RPA+rSE@PBEsol//r2SCAN+rVV10 run on RuO4 adsorbed on Si(111), with one H on each top Si atom, coverage 0.87 per nm², intact (remark: not checked against measurements; at best metastable, as a reacted form is lower in r2SCAN+rVV10; a bond of the surface opens) finished: binding energy to the surface (negative if bound) = -2.97 eV
B2GP-PLYP-D3(BJ)//ωB97X-D3(BJ) run on gaseous Pt(C2H4)(CO)3, name: tricarbonyl(ethylene)platinum (remark: not checked against measurements) finished: vertical IE = 8.73 eV, IP_ad = 7.93 eV, AEA to a weakly bound anionic complex of fragments = 1.02 eV, vertical electron detachment energy of the weakly bound anionic fragment complex = 1.45 eV
HSE06-D3(BJ)//r2SCAN+rVV10 run on α-cristobalite SiO₂ cut along the (101) plane and hydroxylated to 4.9 Q³ Si–OH groups per nm², etch step (*O)SiF3 + H2S(g) → *OH + SiF3(SH)(g) (H2S breaking the last Si-O back bond; once the site has reacted with 2 HF), 1.63 nm² cell (remark: r2SCAN+rVV10 missed its lab check on barriers) finished: intrinsic activation barrier (referenced to the adsorbed reactants) = 1.90 eV, TS energy relative to isolated reactants = 1.41 eV, ΔE‡_rev (adsorbed products → TS) = 1.20 eV
hybrid DFT (HSE06) run on 4H-SiC [P6₃mc], interstitial Ti (Tiᵢ), net spin 0 μB at charge +4 and 1 μB at charge +3 (remark: an unsure charge correction; such values missed their lab check) finished: structural relaxation energy of the q = +4 state from the atomic positions of the q = +3 state = 0.45 eV, SHR in charge state +4, from the geometry of charge state +3 = 8.2, ħΩ (charge +4, +4/+3 configuration coordinate) = 48 meV, structural relaxation energy of the q = +3 state from the atomic positions of the q = +4 state = 0.47 eV, SHR in charge state +3, from the geometry of charge state +4 = 8.4, ħΩ (charge +3, +4/+3 configuration coordinate) = 49 meV
r2SCAN+rVV10 run on isolated slab with 8 metal-atom layers built from bulk ferroelectric Pca21 HfO₂ in the (101) orientation, polar axis c, at -3% biaxial strain, with 1 × (OH⁻ added on the positive face and H⁺ added on the negative face) per 34 Å² cell (remark: not checked against measurements; sensitive to the arrangement of H) finished: vacuum-level shift on going from the negatively to the positively polarised face = 0.08 eV
r2SCAN with semicore states run on amorphous mixed oxide of indium, gallium and zinc in the atomic proportions 2:3:1, O atom (bonded to 3 Ga at 1.85 to 1.90 Å) (the higher in coupling of 2 such), defect-free, quenched sample 1 (remark: such values missed their lab check; a learned potential made the glass) finished: C_Q (e²qQ/h) of ¹⁷O = 6.11 MHz
optB88-vdW//rev-vdW-DF2 run on cyclo[CH(SiH)CHCHCHCH] adsorbed on Si-terminated ZrSi2(021) (axes c < a < b) (remark: the same calculation in rev-vdW-DF2 missed its lab check) finished: ΔE_form with SiH₄, CH₄ and H₂ gases as the energy reference = 4.80 eV
harmonic transition-state theory on optB88-vdW//rev-vdW-DF2 run on the reaction MoN(CO)* → MoN* + CO* on Mo(110) (remark: the same calculation in rev-vdW-DF2 missed its lab check on barriers; the saddle is mainly another motion than the bond's breaking) finished: log10 k_fwd (s⁻¹) at 200 °C = 7.1, log10 k_fwd (s⁻¹) at 300 °C = 8.1, log10 k_fwd (s⁻¹) at 400 °C = 8.7, lg(k_rev/s⁻¹) at 300 °C, site-normalised, unit coverages = 12.6
transition-state theory on rev-vdW-DF2//r2SCAN+rVV10 (no better than guessing on published processes) run on bare W(110) versus amorphous SiO2 with 4.1 OH per nm², initial uptake of (cyclopentadienyl)tris(dimethylamido)hafnium after the inhibitor 1,2,4-triazole (100 Pa; a layer with a one-molecule gap in each cell wherever it stays), precursor at 10 Pa (remark: this method missed its lab check on sticking probabilities; first steps on ideal surfaces, not a film's selectivity; one patch of a glass that a learned potential made; the slab has a lower form; this approach missed its lab check on selectivity; uptake on W(110) may be too high) finished: log10(R_W(110)/R_SiO₂) for uptake at 150 °C = 0.0, log10(R_W(110)/R_SiO₂) for uptake at 250 °C = 0.0, log10(R_W(110)/R_SiO₂) for uptake at 350 °C = 0.0
rev-vdW-DF2 run on NH3 adsorbed on Ru(0001) precovered with 1.9 chd per nm², 1.59 nm² cell, chd: 1,3-cyclohexadiene finished: shortest N-Ru distance (adsorbate N, surface Ru) = 2.21 angstrom, largest N-H bond length inside the adsorbate = 1.03 angstrom
r2SCAN-D4/SMD//B3LYP-D4 with no outer waters and a literature proton hydration energy run on complexation of [WO₂Cl(OH)(H₂O)₂] by Cl⁻ in water that consumes H⁺ and yields [WO₂Cl₂(H₂O)₂] plus H₂O (remark: not checked against measurements, and ωB97M-V/SMD's mean absolute error on binding constants is 8.1 log units) finished: decadic logarithm of Keq at 25 °C = 2.4
HSE06 on r2SCAN+rVV10 geometries run on polar orthorhombic (Pca21) Hf0.5Zr0.5O2, clamped to the polar phase's (111) plane at -2% biaxial strain, in its own lowest orientation, one quasi-random Hf16Zr16O64 cell (remark: not checked against measurements) finished: total energy relative to the ferroelectric orthorhombic (Pca2_1) film = -0.4 meV per formula unit
r2SCAN+rVV10//rev-vdW-DF2 run on the reaction Ir(CH2CHCH2)3* + O* → Ir(CH2CHCH2)2* + CH2CH(CH2)O* on Ir(211) (remark: this method puts whole depositions too far uphill) finished: ΔEr (each adsorbed species calculated separately) = 0.12 eV
HSE06 on r2SCAN geometries run on amorphous indium zinc oxide with an atomic In:Zn ratio of 1:3, O atom (bonded to 2 In and 2 Zn; 3.18 Å from the defect) at an O vacancy holding one H (charge -1; as H on metal; the missing O was bonded to 3 In and 1 Zn; nearest metals In at 1.7 Å, Zn at 2.0 Å, Zn at 2.2 Å, Zn at 2.7 Å and Zn at 3.0 Å) (remark: such values missed their lab check; a learned potential made the glass; it may ionize in a larger cell; metals trap two of the electrons, and in HSE06 such forms are almost never as stable as charge +1) finished: C_Q (e²qQ/h) of ¹⁷O = 3.13 MHz
r2SCAN+rVV10 run on H/Si(001)-(2×1) surface, neutral Bi atom on Si's site, 2.36 nm² cell finished: change in the cell's outward dipole (with Bi in the second atomic layer, from the slab with Bi in the ninth atomic layer) = 0.13 e Å, change in the cell's outward dipole (with Bi in the third atomic layer (between the dimer rows), from the slab with Bi in the ninth atomic layer) = 0.23 e Å, change in the cell's outward dipole (with Bi in the third atomic layer (under a dimer row), from the slab with Bi in the ninth atomic layer) = 0.21 e Å, change in the cell's outward dipole (with Bi in the fourth atomic layer (between the dimer rows), from the slab with Bi in the ninth atomic layer) = 0.23 e Å, change in the cell's outward dipole (with Bi in the fourth atomic layer (under a dimer row), from the slab with Bi in the ninth atomic layer) = 0.29 e Å, change in the cell's outward dipole (with Bi in the sixth atomic layer, from the slab with Bi in the ninth atomic layer) = 0.13 e Å
rev-vdW-DF2 run on Al(iPr-amd)I adsorbed on Al/Co-terminated CoAl(110), iPr-amd: N,N'-diisopropylacetamidinate (remark: a bond is so stretched that an adsorbate may be little more than its pieces; some starts fell apart, so it may be short-lived) finished: adsorbate net charge from Bader charge analysis = 0.60 e, ΔWF on adsorption, 1.6 nm² per adsorbate = -1.13 eV, upper end of the adsorbate's harmonic vibrational spectrum = 3088 cm^-1
DFT (r2SCAN) run on C at the Σ17 (410)[001] symmetric tilt grain boundary in fcc Cu, interstitial, 1.26 solute atoms per nm² finished: nearest-neighbour C–Cu spacing (minimum) = 1.95 angstrom, Bader partial charge on the C solute = -1.05 e, segregation-induced normal expansion of the grain boundary, relative to the undecorated boundary = 0.04 angstrom
PBEsol on HSE06 geometries run on beta-Si₃N₄ [P6₃/m], H–C complex (Hᵢ–C_{Si}), charge 0, spin 1/2, about Cs symmetry, nucleus: H with 1 N at 1.00 Å, part of the defect, 1.88 Å from the atom with the most spin (remark: this charge is never the stable one) finished: A_iso(¹H) = 2.53 MHz, ¹H anisotropic hyperfine constant b (A∥ = a + 2b) = 7.30 MHz, Voronoi spin population of the atom = 0.017 electrons
DFT (r2SCAN) run on a-InGaZnO₄ (cooling rate 3 K/ps), In atom (bonded to 5 O; to 6 O without the defect; 2.36 Å from the defect) at an O vacancy (charge 0; the missing O was bonded to 2 In and 1 Ga; nearest metals Ga at 1.6 Å, In at 1.8 Å, In at 2.4 Å, Ga at 3.3 Å and Zn at 3.4 Å) (remark: not checked against measurements; a learned potential made the glass; with the core hole its sign may differ) finished: In 1s binding energy shift without final-state effects, relative to the In average in the defect-free film = 0.31 eV, defect-induced initial-state shift in the In 1s binding energy of the same atom = 0.32 eV
r2SCAN+rVV10 run on wurtzite AlN containing 33.3 at.% scandium relative to total cations, (0001) film at -2% biaxial strain, one quasi-random Al32Sc16N48 cell finished: mass density ρ = 3.448 g/cm³, effective polar-mode frequency perpendicular to the c-axis = 631 cm^-1, effective frequency of polar phonons polarized along c = 537 cm^-1
transition-state theory on rev-vdW-DF2//r2SCAN+rVV10 run on W (110), bare, reaction [C5H4N]* + Hf(OtBu)4 → OtBu* + [C5H4N]Hf(OtBu)3* (Hf(OtBu)4 = tetrakis(tert-butoxo)hafnium) at a full inhibitor layer of pyridine (bound by pyridine → C5H4N* + ½ H2; 4.7 per nm²), 1.48 nm² cell, gas at 10 Pa (remark: not checked against measurements; from a constrained structure, not a true saddle; with estimated vibrations) finished: log k (base 10, k in s⁻¹) for the surface reaction from the adsorbed state at 250 °C = -68.7
RPBE//r2SCAN+rVV10 run on CuCl(110), ligand transfer Cl* + CF3COOH → CF3COO* + HCl, which hands CF3COO to a top Cu atom (originally bonded to 3 Cl), 1.60 nm² cell (remark: not checked against measurements; the ligand ends on another atom; the whole slab distorted, so it may not be the real surface) finished: ΔE_rxn (separated reactants → separated products) = 0.80 eV
ωB97M-V//ωB97X-D3(BJ) run on the gas-phase dissociation Si(vinyl)3⁻ → Si(vinyl)2⁻ + C2H3 (remark: not checked against measurements) finished: D(0 K) = 3.32 eV
r2SCAN-D4//ωB97X-D3(BJ) run on gas-phase dissociative ionization e⁻ + AlCl(NMe2)2 → AlCl(NMe2) + NMe2⁺ + 2 e⁻ (remark: not checked against measurements; a ground state's spin is unsure; the ion is taken intact, though it has a lower isomer) finished: thermochemical threshold at 0 K = 12.17 eV